| Formula | Symmetry | Theory | Formation energy per atom [eV/atom] |
|---|---|---|---|
| MoVSi2 | Cmmm | PET-OMat-S (machine-learned potential) | -0.2 |
| orthorhombic C4GeSi3 | Pmm2 | PET-MAD-S 1.6 (machine-learned potential) | -0.2 |